Computed values

compound  system  method  remark  result
t-phase (P42/nmc) HfO₂ with Y and Gd dopants on 3.12% and 3.12% of the cation sites and compensating vacancies on 1.56% of the O sublattice  stress-free, one quasi-random Hf30YGdO63 cell  PBEsol  not checked against measurements  pseudocubic lattice parameter, shortest axis 5.065 Å; intermediate pseudocubic lattice parameter 5.074 Å; max(a_pc, b_pc, c_pc) 5.146 Å
CH₃CH* → CH₂CH* + H* on the Si-terminated NiSi₂(111) surface  -  rev-vdW-DF2  -  carbon-hydrogen distance in the activated complex (bond being broken) 1.48 Å; imaginary frequency of the transition state (magnitude, rigid slab) 990 cm-1; net atomic Bader charges summed over the adsorbate in the transition state -0.95 e; ΔZPE‡ (forward) -0.17 eV
reaction Al(CH3CH(CH2)CH3)(CH2CHCH2)* → Al(CH3CH(CH2)CH3)* + CH2CHCH2* on Al/Rh-terminated RhAl(110)  -  r2SCAN+rVV10//rev-vdW-DF2  the same calculation in rev-vdW-DF2 missed its lab check  barrier height from the adsorbed reactant to the transition state 0.13 eV
polar orthorhombic (space group No. 29) ZrO₂ with Sn on 6.25% of cation sites and uncompensated V_O on 1.56% of the O sublattice  stress-free, one quasi-random Zr30Sn2O63 cell, single domain, axis 1 the long one and 3 along the polarization as counted from fluorite  r2SCAN+rVV10  -  e33^clamped-ion 0.66 C m⁻²; internal-strain term of e33 -2.33 C m⁻²; clamped-ion C33 412 GPa